ZnZrSc (P4/nmm) (cell parameters taken from ScZrAl) was studied in r2SCAN+D3(BJ)-ATM, where its calculated bandgap energy equals 0.00 eV.
Within r2SCAN, Bi2SnZn (I-42d) (-0.75% [001] uniaxial strain) is found to have a length of lattice vector a of 6.522 angstrom, a cell parameter along the c axis of 13.03 angstrom, a density ρ of 7.218 g/cm3, an average nearest-neighbour interatomic distance of 2.775 angstrom, a smallest first-neighbour distance of zinc of 2.724 angstrom and a first-shell Zn bond distance (max.) of 2.724 angstrom.
Ga2Au2ScCa (P-3m1) (P = 8 GPa) was studied in r2SCAN, where its length of lattice vector a equals 4.397 angstrom, its cell parameter along the c axis equals 6.579 angstrom, its density ρ equals 9.321 g/cm3, its average nearest-neighbour interatomic distance equals 2.700 angstrom, its smallest first-neighbour distance of scandium equals 2.911 angstrom and its first-shell Sc bond distance (max.) equals 2.923 angstrom.
Within r2SCAN+rVV10, MgCd5Se4Te2 (P3m1) is found to have a calculated Eg (direct) of 0.656 eV.
Within HSE12, Re3Sn (Pm-3n) is found to have an average volume per atom of 15.8 Å3/atom.
Within PET-OMAD-S (machine-learned potential), Rh2LaSiAs (I4mm) is found to have a lowest zone-centre optic mode frequency (negative when imaginary) of 115.0 cm⁻¹.
HgAlTeBr (P3m1) was studied in mTASK, where its electron effective mass equals 0.32 m_e.
Within r2SCAN+D3(BJ), Ga3Tl3SeS2Te3 (P1) is found to have an electron effective mass of 0.24 m_e.